Simulation summary

Q: What does DFT (r2SCAN) give for AuRhV [Cmcm]?
A: The interband ε2 (3 eV) is 24 and the interband ε2 (5 eV) is 9.0.

Task: estimate the DFT (r2SCAN) result for Mn₂Nb [Fd3̄m].
Answer: interband ε2 (0.5 eV) 85, interband ε2 (0.75 eV) 53, interband ε2 (1 eV) 44, interband ε2 (1.25 eV) 44, interband ε2 (1.5 eV) 36 and interband ε2 (2 eV) 26

Task: estimate the DFT (r2SCAN) result for ZnPt₄Pd₄ [I4/mmm].
Answer: interband ε2 (3 eV) 11 and interband ε2 (5 eV) 4.9

Q: What does DFT (r2SCAN) give for Pt₂B [P6₃/mmc]?
A: The interband ε2 (3 eV) is 12 and the interband ε2 (5 eV) is 7.3.

Q: What does DFT (r2SCAN) give for Pd3Cu3B [Fd-3m]?
A: The interband ε2 (3 eV) is 11 and the interband ε2 (5 eV) is 5.6.

Q: What does r2SCAN+U give for Na5CeO4 [C2/m]?
A: The interband ε2 (0.5 eV) is 0.02, the interband ε2 (0.75 eV) is 0.41, the interband ε2 (1 eV) is 0.61, the interband ε2 (1.25 eV) is 1.7, the interband ε2 (1.5 eV) is 3.1 and the interband ε2 (2 eV) is 2.7.

Task: estimate the DFT (r2SCAN) result for ZnCu₂Ni [I4̄m2].
Answer: interband ε2 (3 eV) 9.2 and interband ε2 (5 eV) 7.0

Q: What does DFT (r2SCAN) give for VTa₃Ca₃N₈ [R3̄m]?
A: The interband ε2 (0.5 eV) is 14, the interband ε2 (0.75 eV) is 6.3, the interband ε2 (1 eV) is 2.6, the interband ε2 (1.25 eV) is 2.1, the interband ε2 (1.5 eV) is 1.8 and the interband ε2 (2 eV) is 3.2.